Formula & Symmetry & Case & Method & Remark & ΔE_sub [eV] \\
\hline
Pt3AgCu2Al2 & Pmmm & Pd substituting for Cu, 1 in 8 & SOGGA & - & -0.38 \\
L12 PdCu3 & Pm-3m & scandium replacing palladium, 1 in 8 & r2SCAN+SOC & - & 0.01 \\
ordered ZnS0.75Te0.25 & Amm2 & bismuth replacing tellurium, 1 in 4 & SevenNet-l3i5 (machine-learned potential) & - & 1.92 \\
FeGa3 & P42/mnm & S substituting for Ga (3-fold site), 1 in 24 & r2SCAN & doubtful & 0.52 \\
Al8PAs6Sb & Pmm2 & selenium replacing antimony, 1 in 4 & HSE06 & doubtful: it includes the strain energy of another functional's geometry & -0.42 \\
LaScAu4In2 & R-3m & Cd substituting for Au (14-fold site), 1 in 16 & HSE06 & - & 0.57 \\
Ag2GaBSe4 & I-4 & aluminum replacing gallium, 1 in 4 & PBEsol+D3(BJ) & doubtful: it includes the strain energy of another functional's geometry & -0.53 \\
Mg6Pd2Cu & P-3m1 & Fe substituting for Cu, 1 in 4 & LDA & doubtful: it includes the strain energy of another functional's geometry & 1.51 \\
ordered Ge0.25Si0.75 & P-4m2 & cobalt replacing silicon (site 3 of 4), 1 in 24 & r2SCAN & - & 1.81 \\
Ti3B4 & C2/m & carbon replacing boron (3-fold site), 1 in 20 & PBEsol & - & 0.73 \\
Sn3Ge3Si10 & Cm & In substituting for Ge (site 1 of 3), 1 in 6 & PBEsol & - & 0.75 \\
CuIn2PSe2 & I-4m2 & cadmium replacing copper, 1 in 5 & HSE06 & - & 0.52 \\
LaRh2GaGe & I4mm & silicon replacing gallium, 1 in 5 & PET-OMat-S (machine-learned potential) & - & -0.63 \\
Ti3AuN & Cmcm & carbon replacing nitrogen, 1 in 6 & vdW-DF & doubtful: it includes the strain energy of another functional's geometry & 2.05 \\
Sr2ZrTaO6 & P-1 & vanadium replacing tantalum, 1 in 4 & PBEsol & - & -0.30 \\
Hf2Zr2S3Se5 & P1 & bromine replacing selenium (site 4 of 5), 1 in 10 & r2SCAN+D3(BJ)-ATM & doubtful: it includes the strain energy of another functional's geometry & -0.18 \\
orthorhombic BaSi2 & - & iron replacing silicon (site 1 of 3), 1 in 32 & SevenNet-l3i5 (machine-learned potential) & - & 1.53 \\
Ga2Se5 & I4/m & Sn substituting for Ga, 1 in 8 & LDA & doubtful: it includes the strain energy of another functional's geometry & 1.33 \\
brownmillerite-type Ca2Al2O5 & - & sulfur replacing oxygen (site 3 of 3), 1 in 20 & SevenNet-l3i5 (machine-learned potential) & - & 3.63 \\
Ag2Bi2O2SSe & P4mm & tellurium replacing selenium, 1 in 4 & HSE06+D3(BJ) & - & 0.45 \\
Co3PdNi4 & Pmm2 & Au substituting for Co (next to 6 Co, 2 Ni and 4 Pd), 1 in 12 & PBEsol & - & 0.48 \\
CaAuZn3 & C2/c & cadmium replacing gold, 1 in 6 & vdW-DF2 & doubtful: it includes the strain energy of another functional's geometry & 1.11 \\
thortveitite-type Mn2P2O7 & C2/m & bismuth replacing manganese, 1 in 8 & optB86b-vdW & not the ground state; doubtful: it includes the strain energy of another functional's geometry & 2.20 \\
wolframite-type GaTaO4 & - & bismuth replacing tantalum, 1 in 8 & HSE06 & doubtful: it includes the strain energy of another functional's geometry & 8.29 \\
3C-SiC & - & tellurium replacing silicon, 1 in 16 & PET-OMat-S (machine-learned potential) & - & 5.59 \\
In2AlN3 & P3m1 & sulfur replacing nitrogen (site 2 of 6), 1 in 18 & LAK & doubtful: it includes the strain energy of another functional's geometry & 0.79 \\
Nb2AlC MAX phase & - & bromine replacing carbon, 1 in 8 & TM & doubtful: it includes the strain energy of another functional's geometry & 5.58 \\
Ti5Mo3C2N2 & C2 & phosphorus replacing carbon (next to 3 Mo and 3 Ti), 1 in 6 & r2SCAN & - & 1.76 \\
InGaPAs & P2 & cadmium replacing indium (site 1 of 2), 1 in 6 & r2SCAN+rVV10 & doubtful: it includes the strain energy of another functional's geometry & 1.07 \\
LaRuSi2 & P21/m & Ba substituting for La, 1 in 8 & r2SCAN & - & 1.73 \\
WC-type NbN & - & antimony replacing niobium, 1 in 18 & r2SCAN & - & 5.78 \\
Hf3Ge2 & P4/mbm & indium replacing hafnium (4-fold site), 1 in 18 & HSE06 & - & 1.54 \\